Simulation summary

BaSrZn2O2Se2 (P3m1), chromium incorporated on the zinc sublattice, 1c site (2/3, 1/3, 0.77) by r²SCAN with HSE06 band edges (remark: further charges may be stable) → transition level above valence band (+2/+1) 0.82 eV, transition level below conduction band (+2/+1) 2.32 eV, transition level above valence band (+1/0) 1.59 eV, transition level below conduction band (+1/0) 1.55 eV, transition level above valence band (0/-1) 2.95 eV, transition level below conduction band (0/-1) 0.19 eV
bixbyite In2O3 (Ia-3), Zn on In's site next to interstitial F by HSE (remark: Zn_In–F_i(0) can rearrange into a lower defect; the host may rearrange around Zn_In–F_i(0); Zn_In–F_i can rearrange into a lower defect) → transition level above valence band (0/-1) 0.91 eV, transition level below conduction band (0/-1) 1.69 eV
4H-SiC (P63mc), Ga on Si's site next to a vacancy of Si by r²SCAN (remark: Ga_Si–v_Si can rearrange into a lower defect) → transition level above valence band (-2/-3) 2.29 eV
Ag5(PO4)Se (P4/nmm), F on Se's site by HSE → transition level above valence band (+1/0) 0.42 eV, transition level below conduction band (+1/0) 0.94 eV, transition level above valence band (0/-1) 0.66 eV, transition level below conduction band (0/-1) 0.69 eV
HfZrO4 (HZO) (Pc), defect pair of an oxygen vacancy defect and a hydrogen interstitial, ordered alloy structure by HSE (remark: the atom fills the vacancy) → transition level above valence band (+3/+1) 2.46 eV, transition level below conduction band (+3/+1) 3.13 eV, transition level above valence band (+1/-1) 4.90 eV, transition level below conduction band (+1/-1) 0.68 eV
YSi3N5 (P212121), hydrogen interstitial by DD-RSH-CAM → transition level above valence band (+1/-1) 3.72 eV, transition level below conduction band (+1/-1) 2.18 eV
Bi2O2Se (bismuth oxyselenide) (C2/c), selenium antisite on the bismuth site by HSE → transition level above valence band (+1/-1) 1.12 eV, transition level below conduction band (+1/-1) 0.49 eV
yttrium aluminum garnet (YAG), ruthenium incorporated on the yttrium sublattice by DD-RSH-CAM → transition level above valence band (0/-1) 4.59 eV, transition level below conduction band (0/-1) 3.56 eV, transition level above valence band (-1/-2) 6.67 eV, transition level below conduction band (-1/-2) 1.48 eV, transition level above valence band (-2/-3) 7.50 eV, transition level below conduction band (-2/-3) 0.65 eV
Al2SbAs (I-42d), antimony vacancy defect by HSE (remark: further charges may be stable) → transition level above valence band (+3/+1) 0.24 eV, transition level below conduction band (+3/+1) 1.59 eV, transition level above valence band (+1/-1) 1.04 eV, transition level below conduction band (+1/-1) 0.79 eV
monoclinic HfO2 (P21/c), In on Hf's site next to Ta on Hf's site by r²SCAN → transition level above valence band (0/-1) 4.07 eV, transition level above valence band (-1/-2) 4.54 eV
Cu2GaAlSe2S2 (C2), nitrogen incorporated on the sulfur sublattice by HSE (remark: further charges may be stable) → transition level above valence band (0/-1) 0.42 eV, transition level below conduction band (0/-1) 1.75 eV
α-potassium bifluoride (I4/mcm), interstitial hydrogen by r²SCAN with HSE06 band edges → transition level above valence band (+1/-1) 6.05 eV, transition level below conduction band (+1/-1) 3.35 eV